Computed values

We ran hybrid DFT (HSE06) on Fe substituting for Ga adjacent to an interstitial Be atom in wurtzite gallium nitride [P63mc, #186] (charge +2, spin 5/2, about Cs symmetry, nucleus: Ga with 4 N at 1.94 to 1.96 Å, 3.22 Å from the atom with the most spin, mean of 2 alike) (remark: the isotropic part lacks core polarization) and found that its isotropic hf interaction constant a of ⁶⁹Ga is 5.02 MHz and its b(⁶⁹Ga) (axial hf term, A∥ = a + 2b) is 1.04 MHz.